First-principles data

## polar o-Hf0.5Zr0.5O2 co-doped with cation-site Ga (6.25%) and anion-site F (3.12%), stress-free, Hf15Zr15Ga2O62F2 SQS supercell, one configuration
r2SCAN results
remark: not checked against measurements
Hill bulk modulus: 193 GPa
Hill shear modulus: 99 GPa

## polar orthorhombic (Pca21) Hf0.5Zr0.5O2 with V on 12.5% of the cation sites and N on 6.25% of the anion sites, stress-free, one quasi-random Hf14Zr14V4O60N4 cell
r²SCAN+rVV10 results
remark: not checked against measurements; uncertain, as one strain is very soft
Hill bulk modulus: 175 GPa
Hill shear modulus: 82 GPa

## Pca2₁ ZrO2 with 6.25% Si on the cation sites, stress-free, Zr30Si2O64 SQS supercell, one configuration
r²SCAN+rVV10 results
remark: not checked against measurements; uncertain, as one strain is very soft
Hill bulk modulus: 191 GPa
Hill shear modulus: 77 GPa

## gadolinium and fluorine co-doped monoclinic ZrO2 (P21/c) with cation-site and anion-site dopant fractions of 6.25% and 3.12% respectively, stress-free, Zr30Gd2O62F2 SQS supercell, one configuration
r²SCAN+rVV10 results
remark: not checked against measurements
Hill bulk modulus: 163 GPa
Hill shear modulus: 87 GPa

## Sc,V-codoped polar orthorhombic ZrO2 (Pca2₁) with 9.38% Sc and 9.38% V on the cation sites, stress-free, Zr26Sc3V3O64 SQS supercell, one configuration
HSE06 results
remark: not checked against measurements
Hill bulk modulus: 171 GPa
Hill shear modulus: 65 GPa

## polar orthorhombic (Pca21) ZrO2 with Sc on 12.5% of the cation sites and Ta on 12.5% of the cation sites, stress-free, one quasi-random Zr24Sc4Ta4O64 cell
r2SCAN results
remark: not checked against measurements
Hill bulk modulus: 192 GPa
Hill shear modulus: 104 GPa

## polar o-Hf0.5Zr0.5O2 co-doped with cation-site Sc (6.25%) and anion-site F (3.12%), stress-free, Hf15Zr15Sc2O62F2 SQS supercell, one configuration
PBEsol results
remark: not checked against measurements
Hill bulk modulus: 210 GPa
Hill shear modulus: 106 GPa

## orthorhombic Pca2_1 Hf0.5Zr0.5O2 with Al and Sc on 3.12% and 3.12% of the cation sites and compensating V_O on 1.56% of the O sites, stress-free, Hf15Zr15AlScO63 SQS supercell, one configuration
HSE06 results
remark: not checked against measurements
Hill bulk modulus: 197 GPa
Hill shear modulus: 101 GPa

## O-deficient, N-doped monoclinic ZrO2 (P21/c), 3.12% of anion sites holding N and 1.56% of O sites empty for charge neutrality, unstrained Zr32O61N2 supercell
r²SCAN+rVV10 results
remark: not checked against measurements
Hill bulk modulus: 190 GPa
Hill shear modulus: 93 GPa

## tetragonal (P42/nmc) Hf0.75Zr0.25O2 with Ba on 3.12% of the cation sites and compensating vacancies on 1.56% of the O sites, stress-free, one quasi-random Hf23Zr8BaO63 cell
r²SCAN+rVV10 results
remark: not checked against measurements; the tetragonal cell is distorted, and is tetragonal only on average
Hill bulk modulus: 222 GPa
Hill shear modulus: 60 GPa

## Hf0.5Zr0.5O2 (polar orthorhombic Pca2₁) doped with Y on 6.25% of the cation sublattice and charge-balanced by vacancies on 1.56% of O sites, stress-free, Hf15Zr15Y2O63 SQS supercell, one configuration
LDA results
remark: not checked against measurements
Hill bulk modulus: 225 GPa
Hill shear modulus: 105 GPa

## tetragonal polymorph of HfO2 (P42/nmc) with 3.12% of its cation sites taken by Sc and 3.12% by Nb, stress-free, Hf30ScNbO64 SQS supercell, one configuration
r²SCAN+rVV10 results
remark: not checked against measurements
Hill bulk modulus: 198 GPa
Hill shear modulus: 63 GPa

## t-ZrO2 (space group P42/nmc) co-doped with 3.12% Y and 3.12% Sc on cation sites plus 1.56% compensating V_O per O site, stress-free, Zr30YScO63 SQS supercell, one configuration
r²SCAN+rVV10 results
remark: not checked against measurements
Hill bulk modulus: 189 GPa
Hill shear modulus: 73 GPa

## Zr-doped o-HfO2 (Pca2₁) at 75% of the cation sites, with the dopants layered in successive adjacent cation planes perpendicular to a, unstrained Zr24Hf8O64 supercell
PBEsol results
remark: not checked against measurements
Hill bulk modulus: 212 GPa
Hill shear modulus: 107 GPa

## monoclinic (P21/c) ZrO2 with Ge on 12.5% of cation sites, the dopants filling adjacent cation planes in turn, normal to the polar phase's b axis, unstrained Zr28Ge4O64 supercell
r²SCAN+rVV10 results
remark: not checked against measurements; the monoclinic phase is strongly distorted
Hill bulk modulus: 200 GPa
Hill shear modulus: 88 GPa

## HfO2 (polar orthorhombic Pca2₁) doped with Ca on 3.12% of the cation sublattice and charge-balanced by vacancies on 1.56% of O sites, stress-free, Hf31CaO63 SQS supercell, one configuration
r²SCAN+rVV10 results
remark: not checked against measurements
Hill bulk modulus: 222 GPa
Hill shear modulus: 113 GPa